hydroxylated (101) surface of α-cristobalite SiO<sub>2</sub>, 4.9 OH nm⁻², all single silanols, reaction O-TaCl4* + H2O → O-TaCl3(OH)* + HCl (co-reactant's ligand exchange; following O-H* + TaCl5 → O-TaCl4* + HCl; the grafted Ta is bonded to one O and one OH of the surface), 1.63 nm² cell by rev-vdW-DF2//r2SCAN+rVV10 (remark: r2SCAN+rVV10 missed its lab check on barriers; a lower path may exist) => activation energy with respect to the adsorbed reactant 0.91 eV, transition-state energy relative to the separated reactants -0.22 eV, activation energy of the reverse reaction starting from the adsorbed products 0.17 eV, overall activation energy, largest rise from any state to a later one, with desorption included 1.14 eV
(2×1) Si(100) with one chlorine atom chemisorbed on each atom of the surface dimers, etch step (*Si)2(*SiCl)SnCl + HCl(g) → (*Si)2SnCl2 + *SiHCl (HCl breaking the Sn-Si dimer bond; Sn in place of the reacting Si atom), 1.18 nm² cell by HSE06-D3(BJ)//r2SCAN+rVV10 (remark: r2SCAN+rVV10 missed its lab check on barriers) => reaction barrier measured from the adsorbed initial state 1.77 eV, transition-state energy relative to the separated reactants 1.56 eV, backward activation energy E<sub>a</sub>,b 1.36 eV